Calculated properties

r²SCAN+U predicts that CoRhO3 (space group R3c, rhombohedral) has a net spin moment of 0.4 μB per atom.